[r2SCAN meta-GGA] NaBaTiBiO6 [F-43m, #216], biaxially strained by +0.5% in the (001) plane: V/N = 13.4 Å^3/atom